Calculated properties

B1 CdS by r²SCAN+D4 → formation energy per atom -0.77 eV/atom; vs experiment: CdS (α, wurtzite, P63mc): formation enthalpy -34.5 kcal/mol (298 K)